Simulation summary

When ordered Al0.75Ga0.25P (P-43m) is calculated with PET-MAD-S 1.6 (machine-learned potential), the GaP–AlP mixing energy (F-43m endmembers as reference) is 0.594 meV/atom.